formula	symmetry	functional	result
cesium indium telluride (CsIn3Te4)	C2/c, monoclinic	HSEsol	formation enthalpy -0.6 eV per atom
DyPtAl intermetallic	Pnma, orthorhombic	phonons alone in r2SCAN, at 300 K	electron mean free path λ at 300 K (r2SCAN) 7.0 nm